{"compound": "GaN", "system": "beryllium–calcium defect pair (Be_{Ga}–Ca_{Ga}), charge -1, spin 1/2, about C1 symmetry, nucleus: Ga with 4 N at 1.94 to 1.96 Å, 3.25 Å from the atom with the most spin", "method": "HSE06", "⁶⁹Ga nuclear quadrupole coupling eQV_zz/h [MHz]": -8.83, "η_EFG": 0.27, "site spin magnetisation (Voronoi-cell integration) [electrons]": -0.002, "integrated s spin density inside the atomic PAW sphere [electrons]": -0.001, "atomic p spin population ρp (PAW sphere) [electrons]": -0.001}